ScPb₂NbO₆ in Amm2, no. 38, -4.5% biaxial strain in the (100) plane by MACE-MPA-0 (machine-learned potential) => energy relative to the unstrained cell 33.76 meV/atom, mean in-plane stress, positive in tension -9.594 GPa
HfGe₂Si₃N₈ in Pm, no. 6, +1.6% biaxial strain in the (100) plane, other dimensions held by MACE-MPA-0 (machine-learned potential) => energy relative to the unstrained cell 7.366 meV/atom, mean in-plane stress, positive in tension 5.814 GPa
SnS₂ in I4̄2d, no. 122, +2.4% biaxial strain in the (001) plane, other dimensions held by WC => energy relative to the unstrained cell 1.441 meV/atom, mean in-plane stress, positive in tension 0.444 GPa
In₂BiBr in Imm2, no. 44, +1.5% biaxial strain in the (001) plane by PET-OMat-S (machine-learned potential) (remark: doubtful: it relaxed to a cell whose proportions differ from the given one's by over 8%) => energy relative to the unstrained cell 2.479 meV/atom, mean in-plane stress, positive in tension 0.788 GPa
anatase TiO2 in I41/amd, -1% biaxial strain in the (100) plane by SevenNet-l3i5 (machine-learned potential) => energy relative to the unstrained cell 1.970 meV/atom, mean in-plane stress, positive in tension -2.771 GPa
ZrSnS₄, 2D form, +1.6% uniaxial strain in its plane, at right angles to a shortest lattice vector by r2SCAN => energy relative to the unstrained cell 1.810 meV/atom, uniaxial stress, positive in tension 0.959 N/m
PbSnSSe in R3m, no. 160, +6.75% shear strain between [1-100] and [0001] by PET-OMat-S (machine-learned potential) => energy relative to the unstrained cell 13.09 meV/atom, shear stress 2.354 GPa
half-Heusler TiPtGe in F-43m, +1% biaxial strain in the (111) plane, other dimensions held by r2SCAN => energy relative to the unstrained cell 4.199 meV/atom, mean in-plane stress, positive in tension 3.748 GPa
HgZnSSe in P3m1, no. 156, -2.4% biaxial strain in the (10-10) plane by Stillinger-Weber (force field) => energy relative to the unstrained cell 9.592 meV/atom, mean in-plane stress, positive in tension -2.695 GPa
BaSrTi₂O₆ in Fm3̄m, no. 225, +1% biaxial strain in the (001) plane by r2SCAN => energy relative to the unstrained cell 2.541 meV/atom, mean in-plane stress, positive in tension 3.505 GPa
KNO₃-IV, +2% biaxial strain in the (001) plane by LDA => energy relative to the unstrained cell 0.691 meV/atom, mean in-plane stress, positive in tension 0.695 GPa
fergusonite LaNbO₄ in C2/c, no. 15, +3% biaxial strain in the (001) plane, other dimensions held by optB88-vdW => energy relative to the unstrained cell 15.50 meV/atom, mean in-plane stress, positive in tension 5.423 GPa
LaH2F in P6/mmm, -2% uniaxial strain along [11-20] by PBEsol => energy relative to the unstrained cell 2.377 meV/atom, uniaxial stress, positive in tension -2.027 GPa
half-Heusler MgAuSn, -1.2% uniaxial strain along [110] by PET-OMAD-S (machine-learned potential) => energy relative to the unstrained cell 0.860 meV/atom, uniaxial stress, positive in tension -1.010 GPa
RuPt2Ni in P4/mmm, -3.6% uniaxial strain along [110], other dimensions held by PET-OMAD-S (machine-learned potential) => energy relative to the unstrained cell 30.65 meV/atom, uniaxial stress, positive in tension -21.89 GPa
WCrO6 in P21, +3.6% shear strain between [001] and [100] by PET-OMAD-S (machine-learned potential) => energy relative to the unstrained cell 2.738 meV/atom, shear stress 1.867 GPa